Within CCSD(T)//ωB97X-D3(BJ), Hf–NH2 bond cleavage in gas-phase Hf(NH2) (remark: not checked against measurements; an atom's spin-orbit lowering may be too small) is found to have a 0 K bond dissociation energy of 4.45 eV. Within rev-vdW-DF2//r²SCAN+rVV10, B2H6 adsorbed on Si(111)-(1×1)-H with monolayer H termination of the top Si atoms (undissociated, 0.87 molecules/nm²) (remark: not checked against measurements) is found to have a binding energy to the surface (negative if bound) of -0.18 eV. the aqueous-phase ligand exchange [Fe(H2O)6]²⁺ + CH2N5⁻ → [Fe(CH2N5)(H2O)5]⁺ + H2O (ligand, in any protonation state: 5-aminotetrazolate) was studied in ωB97M-V/SMD//B3LYP-D4 with no outer waters (remark: this method missed its lab check; the method's mean absolute error on like measurements is 8.1 log units), where its lg K for complex formation at 25 °C equals 4.2 and its standard-state reaction Gibbs free energy (25 °C) equals -23.8 kJ/mol. dissociative ionization of gaseous GeFCl into GeCl + F⁺ + 2 e⁻ by electron impact was studied in r²SCAN-D4//ωB97X-D3(BJ) (remark: not checked against measurements), where its 0 K thermochemical limit for the reaction equals 22.97 eV. Within harmonic transition-state theory on RPBE//rev-vdW-DF2, breakdown of SiH3CH3 already adsorbed on Si/Ti-terminated Ti5Si3(0001) into CH3* and SiH3* (remark: its magnetic state may differ from rev-vdW-DF2's; the program warned about an electronic state; it probably has a faster way to split) is found to have a log10 of the forward rate constant in s⁻¹ at 200 °C of -0.2, a log10 of the forward rate constant in s⁻¹ at 300 °C of 2.1, a log10 of the forward rate constant in s⁻¹ at 400 °C of 3.8 and a 300 °C reverse rate constant per site at unit coverages, log10(k/s⁻¹) of 0.0. The reaction Zn(PMe3)* + 2 F* → Zn vacancy + ZnF2(PMe3)(g) at a top Zn atom (originally bonded to 4 F and 1 O) on fluorinated w-ZnO(10-10) (11.9 F/nm²) (periodic surface cell, 1.34 nm² in area) was studied in RPBE//r²SCAN+rVV10 (remark: not checked against measurements; a state may be metastable; the surface is metastable, as it has a lower form), where its energy to desorb the etch product equals 0.49 eV. Within r2SCAN, an In atom (bonded to 6 O; to 5 O without the defect; 3.93 Å from the defect) at an O vacancy holding one H (charge -1; as H on metal; the missing O was bonded to 1 In, 1 Ga and 1 Zn; nearest metals Zn at 1.8 Å, In at 1.8 Å, In at 2.8 Å, In at 2.9 Å and Ga at 3.1 Å) in amorphous phase of In-Ga-Zn-O with 4:2:3 cation stoichiometry (remark: not checked against measurements; a learned potential made the glass; metals trap two of the electrons, and in HSE06 such forms are almost never as stable as charge +1; without the cell's charged background, about 0.2 eV higher per unit of positive charge; with the core hole its sign may differ) is found to have an initial-state ΔBE(In 1s) vs. the In mean in the defect-free film of -0.55 eV and an initial-state In 1s core-level binding energy shift relative to the same atom in the defect-free structure of -0.53 eV. Within r²SCAN+rVV10, polar o-Hf0.5Zr0.5O2 with 6.25% of the cations replaced by La and 1.56% of the O sites left vacant as compensation (ε = +3% (biaxial), (111) film, Hf15Zr15La2O63 SQS supercell, uniform P reversal along the tetragonal-mediated path) (remark: not checked against measurements; the tetragonal structure is distorted; the reversed state isn't stable) is found to have an E_b to reach the tetragonal phase of 6.4 meV per formula unit. the surface reaction Al(N(CH3)2)(Cp)(ads) → Al(Cp)(ads) + N(CH3)2(ads) on RhAl(110) with Al/Rh termination was studied in r²SCAN+rVV10//rev-vdW-DF2 (remark: the same calculation in rev-vdW-DF2 missed its lab check), where its transition-state energy relative to the adsorbed reactant equals 0.54 eV. Within harmonic free energies on rev-vdW-DF2, the NH3 adlayer on the Si-terminated NiSi2(111) surface (slab area 1.15 × 10⁻¹⁴ cm² per cell) (remark: not checked against measurements; rough, and ignores reactions) is found to have an equilibrium θ under NH3 (10 Pa, 200 °C) of 0.0 per nm², an equilibrium θ under NH3 (10 Pa, 300 °C) of 0.0 per nm² and an equilibrium θ under NH3 (10 Pa, 400 °C) of 0.0 per nm². A suspended (100)-oriented film, 1.02 nm in thickness, of Al3Sc (scandium trialuminide) (Pm-3m) (5 atomic layers thick, Al-terminated top and bottom, top side covered with 6 ordered N adatoms per nm²) was studied in PBEsol on rescaled r²SCAN geometries (remark: this method missed its lab check on elements' work functions), where its average work function of the top and bottom surfaces equals 4.32 eV. interstitial Al in amorphous WSi2 (relaxed from the largest voids, site-averaged) was studied in r2SCAN (remark: a learned potential made the glass), where its Bader effective charge of Al at the easiest hop's saddle, positive for electron loss equals 1.92 e, its QTAIM atomic volume of Al at the saddle point of the hop with the smallest migration barrier equals 6.4 Å^3, its Al magnetic moment at the saddle point of the easiest hop equals 0.0 μ_B and its d_NN(Al) at the saddle point of the lowest-barrier hop equals 2.43 angstrom. trisilylamine adsorbed on bare C54-TiSi2(001) (coverage 0.64 per nm², reacted: split into Si3NH8 (on Si and Ti) and H (on Si and Ti), 1 Si-H bond opened) was studied in rev-vdW-DF2 (remark: not checked against measurements; the thin slab distorts; the surface is metastable, as it has a lower form; other products may be lower), where its reactive adsorption energy from the gas (negative if exothermic) equals -2.08 eV. Within optB88-vdW//rev-vdW-DF2, CFO* → CF* + O* on W(110) (remark: the same calculation in rev-vdW-DF2 missed its lab check) is found to have a transition-state energy relative to the adsorbed reactant of 0.23 eV. Within RPBE//rev-vdW-DF2, acac-covered CoSi2(110) with Co/Si termination (1.62 nm² cell, acac: acetylacetonate) (remark: not checked against measurements) is found to have an adlayer energy of formation normalized per adsorbate, 0.6 adsorbates per nm², reference gases CH4, H2O and H2 of 6.01 eV, an adlayer energy of formation normalized per adsorbate, 1.2 adsorbates per nm², reference gases CH4, H2O and H2 of 6.11 eV, an adlayer energy of formation normalized per adsorbate, 1.9 adsorbates per nm², reference gases CH4, H2O and H2 of 6.19 eV, an adlayer energy of formation normalized per adsorbate, 2.5 adsorbates per nm², reference gases CH4, H2O and H2 of 6.44 eV, an adlayer energy of formation normalized per adsorbate, 3.1 adsorbates per nm², reference gases CH4, H2O and H2 of 6.80 eV and an adlayer energy of formation normalized per adsorbate, 3.7 adsorbates per nm², reference gases CH4, H2O and H2 of 7.21 eV. Within ωB97M-V/SMD//B3LYP-D4 with no outer waters, aqueous [Cu(C2H8N2)(OH)(H2O)2]⁺ (square pyramidal, doublet, ligand bound by 2 amine N; ligand, in any protonation state: ethylenediamine) is found to have a lowest Wiberg bond order from Cu to the ligand's amine N of 0.22, a highest Wiberg bond order from Cu to the ligand's amine N of 0.25, a Wiberg bond order of the Cu–hydroxide bond of 0.32, a Cu–O_w Wiberg bond index (min) of 0.05 and a max Wiberg BO for Cu–aqua bonds of 0.14. Within HSE06 (partly with r²SCAN force constants) + T-matrix and Boltzmann transport, a N dopant on a P site (N_{P}) in cubic indium monophosphide (F-43m) (electrically neutral, 1x10^20 defects/cc) (remark: the same calculation in r2SCAN missed its lab check) is found to have a mean phonon-defect scattering rate τ⁻¹ at a frequency of 0.5 THz of 0.0060 ns⁻¹, a mean phonon-defect scattering rate τ⁻¹ at a frequency of 1 THz of 0.19 ns⁻¹, a mean phonon-defect scattering rate τ⁻¹ at a frequency of 1.5 THz of 2.7 ns⁻¹, a mean phonon-defect scattering rate τ⁻¹ at a frequency of 2 THz of 21 ns⁻¹ and a mean phonon-defect scattering rate τ⁻¹ at a frequency of 3 THz of 81 ns⁻¹. A Cl dopant on a N site (Cl_{N}) in wurtzite gallium mononitride (+2 charge state, excluding phonon scattering by free carriers, isotropic average) was studied in r²SCAN + T-matrix and Boltzmann transport (remark: this method missed its lab check on dopants that give free carriers; the defect's scattering is probably a little low), where its lattice thermal conductivity at 300 K for a defect concentration of 1 × 10¹⁷ cm⁻³ equals 240 W/m-K, its phonon thermal conductivity at 300 K and a defect density of 1 × 10¹⁸ cm⁻³ equals 236 W/m-K, its phonon thermal conductivity at 300 K and a defect density of 1 × 10¹⁹ cm⁻³ equals 207 W/m-K, its lattice contribution to the thermal conductivity at 300 K with 1 × 10²⁰ defects per cm³ equals 120 W/m-K and its lattice thermal conductivity at 300 K for a defect concentration of 1 × 10²¹ cm⁻³ equals 50.1 W/m-K. [FeF2(H2O)4]+ + F- = [FeF3(H2O)3] + H2O (aqueous) was studied in ωB97M-V/SMD//B3LYP-D4 with no outer waters (remark: this method missed its lab check; the method's mean absolute error on like measurements is 8.1 log units), where its lg K for complex formation at 25 °C equals 18.1 and its standard-state reaction Gibbs free energy (25 °C) equals -103.6 kJ/mol. gaseous CH3CH(CH3)NC(CH3)NC(CH3)CH3 (10 Pa in a N2 background of 100 Pa) was studied in unimolecular rate theory on ωB97M(2)//PBE0-D3(BJ) (remark: the same calculation in ωB97M-V missed its lab check on main-group rates; faster routes may be missing), where its common logarithm of the upper bound to the total one-step unimolecular thermal decomposition rate in s⁻¹ at 100 °C equals -25.3, its common logarithm of the upper bound to the total one-step unimolecular thermal decomposition rate in s⁻¹ at 200 °C equals -15.5, its common logarithm of the upper bound to the total one-step unimolecular thermal decomposition rate in s⁻¹ at 300 °C equals -9.2, its common logarithm of the upper bound to the total one-step unimolecular thermal decomposition rate in s⁻¹ at 400 °C equals -4.7 and its conservative (lower-bound) decomposition temperature, total one-step unimolecular rate of 0.01 s⁻¹ equals 480 °C. Within PBEsol (partly with r²SCAN force constants) + T-matrix and Boltzmann transport, a N dopant on an O site (N_{O}) in rocksalt magnesium monoxide (charge state -1, free-carrier scattering neglected, defect concentration 1 × 10²⁰ cm⁻³) (remark: the same calculation in r2SCAN missed its lab check on dopants that give free carriers; the defect's scattering is probably a little low) is found to have a lattice contribution to the thermal conductivity at 200 K of 81.5 W/m-K, a lattice contribution to the thermal conductivity at 400 K of 37.1 W/m-K and a lattice contribution to the thermal conductivity at 600 K of 23.3 W/m-K. the gas-phase dissociative ionization e⁻ + Mo(C6H6)(CO)2 → Mo(CO)2 + C6H6⁺ + 2 e⁻ was studied in ωB97M-V//ωB97X-D3(BJ) (remark: not checked against measurements; a ground state's spin is unsure), where its 0 K thermochemical limit for the reaction equals 12.04 eV. Within RPBE//r²SCAN+rVV10, the removal of one surface atom as Ge(g) on initially unpassivated, dimerized germanium (100) in the buckled p(2×2) structure, after adsorbing 12.5 nitrogen atoms per nm² (periodic surface cell, 1.28 nm² in area) (remark: not checked against measurements; a rebuilt layer, which a real surface needn't reach; an upper bound) is found to have a ΔE_rem (minimum over sites found, any ligands supplied by the surface) of 3.56 eV. A B–Mg defect pair (B_{Si}–Mg_{Si}) in quartz (silicon(IV) oxide) (P3221) (charge -2, spin 1/2, about C1 symmetry, nucleus: Si with 4 O at 1.59 to 1.62 Å, 3.48 Å from the atom with the most spin) was studied in HSE06, where its atomic spin population (Voronoi partitioning) equals 0.001 electrons and its atomic d spin population ρ_d (PAW sphere) equals 0.001 electrons. A Sr dopant on a Si site (Sr_{Si}) in 4H-carborundum (P63mc) (4H structure, k site of the Si sublattice, defect charge -2, 1e20 defects per cm³, BTE-RTA at 300 K, phonon-carrier scattering excluded) was studied in HSE06 (partly with r²SCAN force constants) + T-matrix and Boltzmann transport (remark: the same calculation in r2SCAN missed its lab check on dopants that give free carriers; the defect's scattering is probably a little low; may not be converged in the phonon mesh; from a small supercell, whose images affect the defect strongly), where its frequency up to which the spectral thermal conductivity integrates to 50% of κ_lat equals 3.9 THz and its Λ_ph at 50% cumulative κ_ph equals 230 nm. interstitial C at the coincidence interface of B20 CoSi(001) with two sheets of graphene (area per solute 0.77 nm², commensurate at 4:15 surface cells, twist angle of 15°, in-plane strains of 0.8% and -3% in the graphene) was studied in r²SCAN+rVV10 (remark: the same calculation in r2SCAN missed its lab check; an idealized interface, with no sites tried inside the graphene; may not be fully relaxed; the host has moments that may be an artifact; the interface was relaxed in a higher electronic state), where its free-surface minus interface segregation energy per solute atom (Rice-Wang, negative = embrittling), with the solute on the CoSi fracture surface equals -0.09 eV and its ΔW_sep (solute on the CoSi fracture surface) equals -0.02 J m-2. A Si dopant on an O site (Si_{O}) in alpha-aluminium oxide was studied in HSE06, where its shortest Si–Al bond length, q = -1 equals 2.11 angstrom, its magnitude of the Si displacement from its lattice site for defect charge -1 equals 0.21 angstrom, its shortest Si–Al bond length, q = -2 equals 2.10 angstrom and its magnitude of the Si displacement from its lattice site for defect charge -2 equals 0.26 angstrom. An O atom (bonded to 2 In and 1 Ga; 2.62 Å from the defect) at an O vacancy holding one H (charge -1; as H on metal; the missing O was bonded to 1 In, 2 Ga and 1 Zn; nearest metals Ga at 1.8 Å, In at 2.0 Å, In at 2.2 Å, Zn at 2.5 Å and In at 3.2 Å) in amorphous phase of In-Ga-Zn-O with 1:2:1 cation stoichiometry was studied in r2SCAN (remark: not checked against measurements; a learned potential made the glass; the structure isn't a minimum in HSE06; metals trap two of the electrons, and in HSE06 such forms are almost never as stable as charge +1; without the cell's charged background, about 0.2 eV higher per unit of positive charge; with the core hole its sign may differ), where its initial-state ΔBE(O 1s) vs. the O mean in the defect-free film equals -0.54 eV and its initial-state O 1s core-level binding energy shift relative to the same atom in the defect-free structure equals -0.21 eV. Within ωB97M-V//ωB97X-D3(BJ), the gas-phase dissociative ionization e⁻ + Ir(Me-amd)(cod) → Ir(Me-amd)⁺ + cod + 2 e⁻ (Me-amd: N,N'-dimethylacetamidinato, cod: 1,5-cyclooctadiene) (remark: not checked against measurements) is found to have a 0 K thermochemical limit for the reaction of 10.90 eV. Within LAK on r²SCAN geometries, an In atom (with a share of the trapped electrons; neighbours O at 2.07, 2.18, 2.27 and 2.62 Å; nearest metal In at 2.78 Å; 2.53 Å from the defect) at interstitial H (charge -1; as a hydroxyl; nearest metals Ga at 2.4 Å, In at 2.5 Å, Ga at 2.6 Å, In at 2.6 Å and In at 2.7 Å) in amorphous In-Ga oxide (In:Ga = 2:1) (remark: such values missed their lab check, which had only other elements; a learned potential made the glass; metals trap two of the electrons, and in HSE06 such forms are almost never as stable as charge +1) is found to have a ¹¹⁵In NMR quadrupolar coupling parameter C_Q of -428 MHz and an asymmetry parameter of the nuclear quadrupole interaction of 0.41. Within r2SCAN, an In atom (bonded to 5 O; 3.96 Å from the defect) at an O vacancy holding one H (charge +1; as H on metal; the missing O was bonded to 1 In and 2 Zn; nearest metals Zn at 1.5 Å, Zn at 1.6 Å, In at 2.5 Å, Ga at 2.9 Å and Zn at 3.4 Å) in low-density amorphous InGaZnO4 (5.53 g/cm³) (remark: such values missed their lab check, which had only other elements; a learned potential made the glass) is found to have a ¹¹⁵In NMR quadrupolar coupling parameter C_Q of 201 MHz and an asymmetry parameter of the nuclear quadrupole interaction of 0.32. Within r²SCAN on r²SCAN+rVV10 geometries, a surface N atom (bonded to 5 Ti, and to Hf of the adsorbate; level with the adsorbate-free surface's top heavy atom) beside intact adsorbed HfF4 on bare TiN(100) (coverage 0.86 per nm²) is found to have a ground-state Bader charge of N of -1.77 e and a q_Bader(N) with the core hole (hole charge included) of -1.48 e.